First-principles data

amorphous SiO2 with 4.1 OH per nm², band of the O-H stretch of hydrogen-bonded OH bonded to Si (the lower in wavenumber of 2 such; one mode per cell) at the reacting site before the step O-H* + (O)2Hf(C5H5)(NMe2)* → (O)3Hf(C5H5)* + HNMe2 (earlier: HfCp(NMe2)3 binds at O-H and loses NMe2 as HNMe2, then the grafted group loses NMe2 as HNMe2 to another O-H), 1.5 nm² cell / GGA-PBEsol (remark: such values missed their lab check in r2SCAN+rVV10; one small patch, and a learned potential made the glass) / vibrational frequency in the harmonic approximation: 3113 cm-1
wurtzite gallium nitride in P6_3mc, B atom occupying a Ga lattice site paired with Li at an interstitial site, charge +1, Cs symmetry, local vibrational mode: the 3rd highest of 9, in a phonon gap / r²SCAN (remark: its lab check passed, but had no case like this) / vibrational frequency in the harmonic approximation: 516 cm-1 / ω_harm (⁶Li substituted for ⁷Li at the defect Li): 517 cm-1 / harmonic vibrational frequency with the defect's ¹¹B replaced by ¹⁰B: 519 cm-1
Si(100)-(2×1), with one NH2 and one H on each dimer, and every NH2 on the same side of the row, band of the scissor of NH2 bonded to Si (2 modes per cell) at the reacting site before the step N-H* + Hf(NEtMe)4 → N-Hf(NEtMe)3* + HNEtMe, 1.2 nm² cell / r2SCAN+rVV10 / mean harmonic wavenumber weighted by IR intensity: 1569 cm-1 / harmonic wavenumber ν̃ of the deuterated analogue (D instead of H): 1164 cm-1
hydroxylated alpha-Al2O3 (1-102) carrying 4.1 × 10¹⁴ terminal and 4.1 × 10¹⁴ bridging OH per cm², gain peak (mostly the antisymmetric C-H stretch of CH3 bonded to Si; the higher in wavenumber of 2 such) in the infrared difference spectrum (after less before, reacting groups only, field normal to the surface, 20 cm-1 line width) of the step O-H* + SiMe3(NMe2) → O-SiMe3* + HNMe2, simulation cell of 1.2 nm² / r2SCAN+rVV10 (remark: such values missed their lab check in r2SCAN+rVV10; the product may have lower forms) / vibrational frequency in the harmonic approximation: 3089 cm-1
hydroxylated monoclinic HfO2(001), with 7.6 bridging OH per nm², band of the O-H stretch of OH bonded to two Hf (one mode per cell) at the reacting site before the step O-H* + O-HfCl3* → (O)2HfCl2* + HCl (earlier: HfCl4 binds at O-H and loses Cl as HCl; one surface proton had also moved), 1.1 nm² cell / GGA-PBEsol (remark: such values missed their lab check in r2SCAN+rVV10) / vibrational frequency in the harmonic approximation: 3726 cm-1
amorphous Si3N4 surface terminated with 4.3 NH2 and 4.3 NH groups per nm², band of the Si-N stretch of NH2 bonded to Si (the lower in wavenumber of 2 such; one mode per cell) at the reacting site after the step N-H* + HfCl4 → N-HfCl3* + HCl, simulation cell of 1.2 nm² / r2SCAN+rVV10 (remark: such values missed their lab check in r2SCAN+rVV10; one small patch, and a learned potential made the glass; the product may have lower forms) / vibrational frequency in the harmonic approximation: 809 cm-1 / harmonic wavenumber ν̃ of the deuterated analogue (D instead of H): 774 cm-1
clean (0001) surface of ruthenium, band of the W-Cl stretch of Cl bonded to W (one mode per cell) at the reacting site after the step WCl4* → WCl3* + Cl* (earlier: WCl5 dissociates at its bond to Cl), simulation cell of 1.0 nm² / r2SCAN+rVV10 (remark: such values missed their lab check in r2SCAN+rVV10; the product may have lower forms) / vibrational frequency in the harmonic approximation: 353 cm-1
hydroxylated h-La2O3(0001) (10.0 OH nm⁻²), band of the O-H stretch of OH bonded to three La (the lower in wavenumber of 2 such; one mode per cell) at the reacting site before the step O-H* + MoO2Cl2 → O-MoO2Cl* + HCl, simulation cell of 1.2 nm² / rev-vdW-DF2 (remark: such values missed their lab check in r2SCAN+rVV10; one of several forms of this termination) / vibrational frequency in the harmonic approximation: 3639 cm-1
a-InGaZnO4 with 6.9 surface OH sites per nm², band of the C-H stretch of CH bonded to two C and O (one mode per cell) at the reacting site before the step O-AlMe(OiPr)* + H2O → O-Al(OH)(OiPr)* + CH4 (earlier: AlMe2(OiPr) monomer binds at O-H and loses Me as CH4), simulation cell of 1.2 nm² / GGA-PBEsol (remark: such values missed their lab check in r2SCAN+rVV10; one small patch, and a learned potential made the glass) / vibrational frequency in the harmonic approximation: 2923 cm-1
cubic aluminum arsenide, Be atom occupying an Al lattice site paired with an As vacancy, charge 0, C3v symmetry, local vibrational mode: the 2nd highest of 2, in a phonon gap / RPBE at r2SCAN's lattice (remark: its lab check passed, but had no case like this) / harmonic frequency calculated in the 64-atom host supercell with one k-point: 273 cm-1
clean (110) surface of molybdenum, band of the antisymmetric Si-C stretch of CH3 bonded to Mo and Si (one mode per cell) at the reacting site after the step SiMe3(NMe2) → SiMe3* + NMe2*, simulation cell of 1.1 nm² / rev-vdW-DF2 (remark: such values missed their lab check in r2SCAN+rVV10; the product may have lower forms) / vibrational frequency in the harmonic approximation: 621 cm-1
Ir(111) with 0.25 ML of O in fcc hollows, (2×2), band of the symmetric C-H stretch of CH3 bonded to Pt (3 modes per cell) at the reacting site after the step Pt(MeCp)Me3 → C9H15Pt* + H* (Pt(MeCp)Me3 dissociates at a C-H bond of the ring's methyl), simulation cell of 1.0 nm² / rev-vdW-DF2 (remark: such values missed their lab check in r2SCAN+rVV10; the product may have lower forms) / mean harmonic wavenumber weighted by IR intensity: 2947 cm-1
diamond-cubic germanium, C at a substitutional site paired with S at a substitutional site, at the measured lattice, charge 0, C3v symmetry, local vibrational mode: the 2nd highest of 2 / GGA-PBEsol / harmonic frequency calculated in the 64-atom host supercell with one k-point: 296 cm-1
C-type scandium oxide, Al atom occupying a Sc lattice site paired with a Sc vacancy, charge 0, C1 symmetry, local vibrational mode: the 2nd highest of 2 found about its light atoms, mostly of atoms other than the defect's Al and O / HSE06 at r2SCAN's lattice (remark: its lab check passed, but had no case like this; may lie within the host's longitudinal optical band) / vibrational frequency in the harmonic approximation: 731 cm-1
zinc-blende GaAs in F-43m, C on As's site next to Se on As's site, charge 0, Cs symmetry, local vibrational mode: the 3rd highest of 3, mainly a stretch of Ga-C / PBEsol at r2SCAN's lattice / harmonic frequency calculated in the 64-atom host supercell with one k-point: 536 cm-1
clean (111) surface of aluminum, band of the antisymmetric N-C stretch of CH3 bonded to N (mixed with the rock of CH3 bonded to N; the higher in wavenumber of 2 such; 4 modes per cell) at the reacting site after the step Hf(NMe2)4 → Hf(NMe2)3* + NMe2*, simulation cell of 1.1 nm² / rev-vdW-DF2 (remark: such values missed their lab check in r2SCAN+rVV10; the product may have lower forms) / mean harmonic wavenumber weighted by IR intensity: 1132 cm-1
cubic yttrium oxide, Si atom occupying an Y lattice site paired with an O vacancy, charge +2, C1 symmetry, local vibrational mode: the 2nd highest of 4 / r²SCAN (remark: its lab check passed, but had no case like this) / vibrational frequency in the harmonic approximation: 782 cm-1 / harmonic wavenumber for ²⁸Si → ³⁰Si isotopic substitution at the Si atom of the defect: 771 cm-1
HfZrO4 in Pc, Si on Hf's site next to interstitial O, polar orthorhombic phase, Hf and Zr in alternate (001) planes, charge -2, at a 3-fold site of O, C1 symmetry, local vibrational mode: the 3rd highest of 3 found about its light atoms, mostly of atoms other than the defect's O and Si / HSE06 at r2SCAN's lattice (remark: its lab check passed, but had no case like this; may lie within the host's longitudinal optical band) / vibrational frequency in the harmonic approximation: 821 cm-1
zinc-blende silicon carbide, B atom occupying a Si lattice site paired with a B atom occupying a Si lattice site, 3C polytype, charge -1, Cs symmetry, local vibrational mode: the highest of 4, mostly of atoms other than the defect's B and B, in a phonon gap / r²SCAN (remark: its lab check passed, but had no case like this) / vibrational frequency in the harmonic approximation: 716 cm-1 / harmonic vibrational wavenumber after ¹¹B → ¹⁰B substitution at both B sites of the defect: 718 cm-1
bixbyite In2O3 in Ia-3, Ge on In's site next to Si on In's site, charge +2, C1 symmetry, local vibrational mode: the 3rd highest of 5 found about its light atoms / r²SCAN (remark: its lab check passed, but had no case like this) / vibrational frequency in the harmonic approximation: 737 cm-1 / harmonic wavenumber for ²⁸Si → ³⁰Si isotopic substitution at the Si atom of the defect: 726 cm-1 / harmonic wavenumber after ¹⁶O → ¹⁸O isotopic substitution of one oxygen atom 1.70 Å from the defect's silicon: 729 cm-1
clean (111) surface of rhodium, band of the symmetric Rh-O stretch of O bonded to C and three Rh (mixed with the motion of the slab's own bonds; skeletal bend at Rh bonded to O and 9 Rh; one mode per cell) at the reacting site before the step OMe* → O* + CH3* (earlier: OMe is adsorbed alone), simulation cell of 1.0 nm² / r2SCAN+rVV10 (remark: such values missed their lab check in r2SCAN+rVV10) / vibrational frequency in the harmonic approximation: 326 cm-1 / harmonic wavenumber ν̃ of the deuterated analogue (D instead of H): 312 cm-1
2H-tungsten disulfide, N atom occupying a S lattice site, 2H polytype, at the measured lattice, charge -1, C3v symmetry, local vibrational mode: the 2nd highest of 3, 2-fold degenerate / RPBE / vibrational frequency in the harmonic approximation: 571 cm-1